Computed values

We ran HSE06 hybrid DFT on KHgI3 (No. 33) and found that its calculated minimum direct band gap is 2.88 eV, its calculated electronic band gap E_g with SOC included is 2.60 eV and its calculated minimum vertical band gap in the presence of SOC is 2.60 eV.